Q: What does r²SCAN molecular dynamics give for the recoil ejection of H from the surface of H-modified W(110) (21.2 H nm⁻² added to the bare surface) (outermost H atom with 2 H-W bonds to the surface, 2.985 eV recoil along the outward surface normal, 0.85 nm² cell, 0 K, single trajectory)?
A: The gain in potential energy (at 2.34 fs) is 0.69 eV, the gain in potential energy (at 5.26 fs) is 1.79 eV, the gain in potential energy (at 9.69 fs) is 2.52 eV, the gain in potential energy (at 16.59 fs) is 2.71 eV and the gain in potential energy (at 24.11 fs) is 2.74 eV.

Q: What does r²SCAN-D4/SMD//B3LYP-D4 give for aqueous-phase Si–N bond cleavage by H2O in the silicon nitride model cluster Si(OH)₃-NHSiH₃ (microsolvated by 4 additional waters, in pure water, associative channel) (remark: this method missed its lab check)?
A: The Gibbs energy of the product complex relative to the separated reactants (25 °C) is -27.1 kJ/mol.

Q: What does LC-ωPBE-D3(BJ)/SMD//B3LYP-D4 give for aqueous-phase scission of the indium–oxygen bond in InCl₂(H₂O)-OIn(OH)₂(H₂O) (a molecular model for In₂O₃) by HCl (route starting with metal binding of the new group, in 1 M pre-associated etchant with 3 extra explicit solvent waters) (remark: this method missed its lab check; the change with temperature is unreliable; the metal has fewer neighbors than in many solids, so may react far more easily than its film; the metal may hold too few waters; ωB97M-V's barriers on metals are below measured ones; forms with a further bridge, which can be much lower, were left out)?
A: The log10 of the Eyring rate per bond in s⁻¹ (80 °C, 1 mol/L of preassociated etchant) is 7.0.

Q: What does HSE06 give for the Hf-Hf pair (Hf_{Si}–Hf_{Si}) in β-silicon nitride (charge -1, spin 1/2, about C1 symmetry, nucleus: Si with 4 N at 1.64 to 1.74 Å, 3.1 Å from the atom with the most spin)?
A: The net spin on the atom (in its Voronoi cell) is 0.014 electrons, the net s spin on the atom (in its PAW sphere) is 0.007 electrons, the net p spin on the atom (in its PAW sphere) is 0.008 electrons and the net d spin on the atom (in its PAW sphere) is 0.001 electrons.

Task: estimate the r²SCAN with a full core hole result for an O atom (neighbours Ga at 1.79 Å (which has 4 O), In at 2.02 Å (5 O), In at 2.12 Å (6 O)) in non-crystalline In-Ga oxide of metal composition In:Ga = 1:2 (defect-free, melt-quenched sample 3, broadened by 1 eV, energy scale aligned to the experimental peak of ZnO) (remark: not checked against measurements; a learned potential made the glass).
Answer: peak cross-section of the O K-edge absorption (1st of 3 peaks) 0.99 Mb, peak cross-section of the O K-edge absorption (2nd of 3 peaks) 0.71 Mb and peak cross-section of the O K-edge absorption (3rd of 3 peaks) 0.91 Mb

Q: What does HISS give for a Rh-on-Si substitution in 3C-silicon carbide (space group F-43m) (spin magnetic moments of 0 and 1 μB in charge states +1 and 0, respectively) (remark: such values missed their lab check)?
A: The relaxation energy (charge +1, from the geometry of charge 0) is 0.34 eV, the Huang Rhys factor (charge +1, from the geometry of charge 0) is 4.9, the effective phonon energy (charge +1, along the +1/0 configuration coordinate) is 61 meV, the relaxation energy (charge 0, from the geometry of charge +1) is 0.35 eV, the Huang Rhys factor (charge 0, from the geometry of charge +1) is 4.9 and the effective phonon energy (charge 0, along the +1/0 configuration coordinate) is 63 meV.

Q: What does rev-vdW-DF2 give for the reaction Rh(cod)(Cp)* → Rh(cyclo[CCHCHCHCH])(cod)* + H* on Rh(111) precovered with 7.6 O per nm² (1.57 nm² cell, cod: 1,5-cyclooctadiene) (remark: the layer has a lower arrangement that the search missed; the layer rearranges into a higher form than its reference, and a lower one may exist; the search may have missed a lower arrangement of the layer)?
A: The C-H distance in the transition state (breaking bond) is 1.64 Å, the magnitude of the transition state's imaginary frequency (rigid slab) is 871 cm-1, the net Bader charge on the adsorbate in the transition state is 0.46 e and the zero-point correction to the forward barrier is -0.17 eV.

Task: estimate the r²SCAN on HSE06 geometries result for Al on C's site next to Mg on C's site in C (space group Fd-3m) (charge 0, spin 1/2, about Cs symmetry, nucleus: C with 3 C at 1.50 to 1.53 Å and 1 Al at 1.93 Å, with the most spin, mean of 2 alike) (remark: in a test radical the isotropic part was over 25% off the all-electron value).
Answer: isotropic ¹³C hyperfine coupling a 64.4 MHz and axial ¹³C hyperfine coupling b (A∥ = a + 2b) 25.7 MHz

Q: What does DD-PBE0 on HSE06 geometries give for a Cr-on-Sn substitution in rutile tin dioxide (space group P4₂/mnm) (charge 0, spin 1, about D2h symmetry, nucleus: Sn with 6 O at 2.05 to 2.08 Å, 3.16 Å from the atom with the most spin, mean of 2 alike) (remark: the isotropic part lacks core polarization)?
A: The isotropic ¹¹⁹Sn hyperfine coupling a is -175 MHz and the axial ¹¹⁹Sn hyperfine coupling b (A∥ = a + 2b) is -4.22 MHz.

Q: What does PBE0-D3(BJ) on r²SCAN+rVV10 geometries give for the reaction Si-CH3 + H2S → Si-SH + CH4 of one molecule with one Si-CH3 bond in amorphous SiC:H with a hydrogen content of 42 at.% (simulation cell Si₄₀C₄₄H₆₀) (lowest obtained in a survey of bonds of the same type) (remark: the same calculation in r2SCAN+rVV10 missed its lab check on reaction energies; the glass is a bond-switching model)?
A: The reaction energy (from the free gas and the empty glass, with the by-product removed to the gas, negative if favourable) is -1.01 eV.

Task: estimate the HSE06 on r²SCAN geometries result for a Ga atom (neighbours O at 1.85, 1.86, 1.87 and 1.92 Å; nearest metal Zn at 2.81 Å; 4.06 Å from the defect) at an O vacancy with one H 4.3 Å away (charge 0; as H on metal; the missing O was bonded to 2 In and 2 Zn; the metals nearest to the vacant site are Zn at 1.9 Å, In at 2.1 Å, Zn at 2.2 Å, Zn at 2.6 Å and Zn at 3.2 Å) in amorphous phase of In-Ga-Zn-O with 1:1:2 cation stoichiometry (remark: not checked against measurements; a learned potential made the glass; it may ionize in a larger cell; this method's Ga and In couplings were 30 to 70% too small in two measured radicals; the isotropic part lacks core polarization; this form is never the stable one in HSE06).
Answer: isotropic ⁶⁹Ga hyperfine coupling 117 MHz, principal ⁶⁹Ga hyperfine value (smallest in size) 114 MHz, principal ⁶⁹Ga hyperfine value (middle in size) 114 MHz and principal ⁶⁹Ga hyperfine value (largest in size) 125 MHz

Task: estimate the PBE0-D3(BJ)//ωB97X-D3(BJ) result for the precursor complex for the gas-phase MoBr₄ + SiCl₂ → Mo(SiBrCl₂)Br₃ insertion (triplet state) (remark: not checked against measurements).
Answer: enthalpy at 298 K relative to the separated reactants -40.5 kJ/mol

Q: What does HISS give for substitutional F at the O site in a-InGaZnO with In:Ga:Zn = 2:1:1 (on a threefold-coordinated O site with Ga (1.86, 1.90 Å) and In (2.05 Å) neighbors in the pristine host) (remark: a learned potential made the glass; not checked against measurements; one site in one model; includes a lasting rearrangement of the glass)?
A: The Fermi level, counted upwards from the conduction band minimum, at which the ion takes two electrons and parts into a neutral O vacancy and a distant ion (charge +1) is 0.23 eV.

Task: estimate the G0W0@ωB97X-D3(BJ)//ωB97X-D3(BJ) result for gaseous TaCl2Br2 (name: dibromodichlorotantalum) (remark: not checked against measurements).
Answer: binding energy of occupied level 13 (counted from the highest, with levels of like energy grouped) 24.2 eV and binding energy of occupied level 14 (counted from the highest, with levels of like energy grouped) 25.1 eV

Task: estimate the CCSD(T)//ωB97X-D3(BJ) result for gaseous Ni(CO)2(NCMe) (name: (acetonitrile)dicarbonylnickel) (remark: not checked against measurements; a large triples correction).
Answer: vertical ionization energy 8.46 eV and adiabatic ionization energy (the cation is rearranged) 6.87 eV

Q: What does HSE06 give for an F-decorated O vacancy near the SiO₂/Si(001) interface in model 3 (1.8 Å into the a-SiO₂ from interface 1) (remark: one site in one model; its depth differs with its charge; this method missed its lab check)?
A: The transition level above valence band of Si (+1/0) is 0.81 eV and the transition level above valence band of Si (0/-1) is 1.07 eV.

Q: What does optB86b-vdW on r²SCAN geometries give for a Ca-on-Ta substitution in hexagonal tantalum diboride (TaB₂) (space group P6/mmm) (remark: not checked against measurements)?
A: The solution energy (against bulk Ca and bulk Ta) is 0.05 eV.

Q: What does r2SCAN give for an O atom (bonded to 4 Zn; 3.37 Å from the defect) at interstitial H (charge +1; as a hydroxyl; nearest metals Ga at 2.4 Å, Zn at 2.6 Å, Zn at 2.6 Å, Ga at 2.8 Å and Zn at 3.1 Å) in amorphous phase of In-Ga-Zn-O with 1:3:6 cation stoichiometry (remark: not checked against measurements; a learned potential made the glass; without the cell's charged background, about 0.2 eV higher per unit of positive charge; with the core hole its sign may differ)?
A: The initial-state O 1s binding-energy shift (relative to its element's mean in the defect-free film) is -0.34 eV and the initial-state O 1s binding-energy shift (relative to the same atom without the defect) is 0.11 eV.

Task: estimate the r2SCAN result for the Sn-F pair (Sn_{Ga}–Fᵢ) in α-gallium nitride (charge +1, C1 symmetry, local vibrational mode: the 2nd highest of 3, in a phonon gap).
Answer: share of the mode's kinetic energy (on the defect's F) 0.53, share of the mode's kinetic energy (on an N 2.17 Å from the defect's F) 0.22, share of the mode's kinetic energy (on a Ga 1.90 Å from the defect's F) 0.04, share of the mode's kinetic energy (on a nearby N) 0.03 and angle of the motion from the c axis (for the defect's F) 7 degrees

Q: What does HSE06 on r²SCAN geometries give for an In atom (neighbours O at 2.08, 2.12, 2.13, 2.17, 2.23 and 2.35 Å; nearest metal Ga at 2.90 Å; 2.51 Å from the defect) at interstitial H (charge +1; as a hydroxyl; nearest metals Ga at 2.4 Å, Ga at 2.5 Å, In at 2.5 Å, Ga at 2.7 Å and Ga at 3.3 Å) in amorphous In-Ga oxide (In:Ga = 1:5) (remark: such values missed their lab check, which had only other elements; a learned potential made the glass)?
A: The quadrupole coupling C_Q of ¹¹⁵In is 204 MHz and the field-gradient asymmetry η is 0.31.

Q: What does RPBE on r²SCAN+rVV10 geometries give for one Y atom on defect-free freestanding single-layer 1H-MoTe₂ (remark: the same calculation in r2SCAN+rVV10 missed its lab check; at its deepest site the atom has taken the place of one Mo, which it pushed off)?
A: The binding energy (at its deepest site, against the free atom, positive if bound) is 2.20 eV.

Q: What does PBEsol ΔSCF on r²SCAN+rVV10 geometries give for a Cl atom (bonded to Si, and to 3 Ta of the surface) of intact adsorbed SiMe3Cl on pristine Ta(110) (0.81 nm⁻² coverage) (remark: not checked against measurements; at best metastable, as a reacted form is lower)?
A: The core-level Cl 2p3/2 binding-energy shift (relative to Cl bonded to Si in gaseous SiMe3Cl, after adding the adsorbate-free surface's work function) is 0.44 eV.

Q: What does HSE06 give for the Ta interstitial in tetragonal hafnium silicate (HfSiO₄) (space group I4₁/amd) (remark: a lower state may be missing; spin-orbit coupling matters here, and is left out; less sure for a partly filled d or f shell; the host's gap may be too narrow; this method missed its lab check)?
A: The transition level above valence band (+1/-1) is 5.28 eV, the transition level below conduction band (+1/-1) is 1.97 eV, the transition level above valence band (-1/-2) is 6.28 eV, the transition level below conduction band (-1/-2) is 0.96 eV, the transition level above valence band (-4/-5) is 6.57 eV and the transition level below conduction band (-4/-5) is 0.67 eV.

Q: What does HSE06 ΔSCF on r²SCAN+rVV10 geometries give for a C atom (in C6H15O3Si; bonded to 2 H, O and C; one of 3 alike) of reacted Si(OEt)4 (split into C6H15O3Si (on Hf and O) and C2H5O (on Hf)) on monoclinic HfO₂ with a fluorinated (001) face carrying bridging fluorine at an areal density of 7.6 nm⁻² (0.95 nm⁻² coverage) (remark: not checked against measurements; one of several forms of this termination; the surface is metastable, as it has a lower form; other products may be lower)?
A: The core-level C 1s binding-energy shift (relative to C bonded to 2 H, O and C in gaseous Si(OEt)4) is 0.21 eV.

Q: What does BEEF-vdW on rev-vdW-DF2 geometries give for an ordered monolayer of the carboxylic acid C12H25NO2 (R-COOH → RCOO* + ½ H2, R = 11-aminoundecyl) on pristine Ru(0001) (5.29 molecules/nm², 1 per cell) (remark: this kind of calculation missed its lab check; such changes were mostly too negative)?
A: The change in work function on coating is -2.01 eV.

Q: What does HSE06-D3(BJ)//r²SCAN+rVV10 with a ωB97M-V cluster correction give for the reaction I* + H* → HI(g) (recombinative desorption) at the two atoms of one dimer (Ge-I and Ge-H) on otherwise Cl-covered Si(001)-2×1 (2.36 nm² cell) (remark: r2SCAN+rVV10 missed its lab check on barriers)?
A: The activation barrier is 1.84 eV, the reverse barrier (from the adsorbed products) is 0.21 eV and the overall barrier (largest rise from any state to a later one, desorption included) is 2.47 eV.

Task: estimate the binary-encounter-Bethe (BEB) theory on G0W0 levels//ωB97X-D3(BJ) result for gaseous HI (name: hydrogen iodide) (remark: this method missed its lab check).
Answer: peak total electron-impact ionization cross section 5.94 Å²

Q: What does harmonic transition-state theory on rev-vdW-DF2 give for the reaction SiHCl3* → SiHCl2* + Cl* on Co/Si-terminated CoSi(100) precovered with 1.3 iPr-amd per nm² (1.56 nm² cell, iPr-amd: N,N'-diisopropylacetamidinate) (remark: this method missed its lab check on clean surfaces' barriers; any barrier to entering the layer is left out; the saddle is mainly another motion than the bond's breaking)?
A: The log10 of the reaction probability per collision from the gas (300 °C, if the layer doesn't block it) is -0.8.

Task: estimate the PBEsol result for 5-atom zinc cluster on the (0001) surface of titanium (most stable cluster geometry obtained, surface reaction not included) (remark: the same calculation in r2SCAN+rVV10 missed its lab check; a larger cell may hold a lower, longer shape; the program warned about an electronic state; the slab's magnetism may be an artefact).
Answer: binding energy per atom against isolated adatoms (positive if bound) 0.11 eV, energy to detach one atom as an isolated adatom 0.22 eV, energy per atom relative to the bulk metal -0.39 eV, binding energy per atom against free atoms (positive if bound) 1.98 eV and energy to split into adsorbed clusters of 3 and 2 atoms 0.28 eV

Task: estimate the r2SCAN result for a Pd-on-vanadium substitution in trigonal divanadium nitride (V₂N) (space group P-31m) (remark: not checked against measurements).
Answer: solution energy (against bulk Pd and bulk V) 3.02 eV

Q: What does optB88-vdW//rev-vdW-DF2 give for the decomposition of Si₃H₈* to SiH₃SiH₂SiH₂* + H* over silicon-terminated TaSi₂(10-12) with preadsorbed iodine (6.5 atoms/nm²) (1.53 nm² surface supercell) (remark: the same calculation in rev-vdW-DF2 missed its lab check on clean surfaces' barriers; the surface itself rearranges; the search may have missed a lower arrangement of the layer; the barrier may be far too high, as the top wasn't joined to the reactant; no saddle, as the path falls straight to the products; further bonds break past the saddle)?
A: The energy of the proposed path's top relative to the gas-phase reactant is 1.63 eV.

Q: What does PBEsol on r²SCAN geometries give for Fe on Si's site in TiSi (space group Pnma)?
A: The magnetic moment of Fe is 0.8 μB.